Simulation summary

rhombohedral Sc₈Ti₉RhB₃₆ (R3̄m) | r²SCAN, harmonic | lowest zone-centre optical mode frequency calculated with r2SCAN (negative if imaginary) 108 cm^-1 | highest zone-centre mode frequency from r²SCAN, neglecting LO–TO splitting 869 cm^-1 | lowest wavenumber of the cell-doubling phonons calculated with r2SCAN (negative if imaginary) 100 cm^-1 | largest imaginary phonon frequency (r2SCAN, given as negative, 0 if none) 0 cm^-1 | upper limit of the r2SCAN phonon spectrum 874 cm^-1 | first moment of the normalized r2SCAN phonon density of states 522 cm^-1
tetragonal Ag₂InGaS₄ (I4̄), (211)-oriented surface | r2SCAN | γ_surf 0.56 J m-2
Mn3C2 (R-3c), interstitial F | r2SCAN | relaxation volume Ω_rel of an interstitial fluorine atom 9.1 Å^3 | M_tot(host cell + one F atom) − M_tot(host cell) 1.56 μB
tetragonal HoScRh₈B₈ (P4̄m2), (001)-oriented surface | r2SCAN | r²SCAN adsorption energy E_ads of molecularly adsorbed CH₄ -0.37 eV
NbPt6Cd (P4/mmm) | r2SCAN | heat of formation -0.56 eV atom⁻¹
Sc2CoGe2 (C2/m), (20-1) surface | r2SCAN | work function 3.32 eV
hexagonal SrIr₂Ga₃ (P6/mmm) | r2SCAN | weighted surface energy γ̄ (Wulff shape) 0.91 J m-2 | flatness of the equilibrium crystal habit 1 | Wulff shape elongation 1.1 | Wulff shape sphericity Ψ 0.94 | formation energy E_f of 5 nm NPs -0.346 eV atom⁻¹
hexagonal YPd₃Ga₂ (P6/mmm), neutral Ga vacancy | r2SCAN | M_tot(with vacancy) − M_tot(pristine) 0.00 μB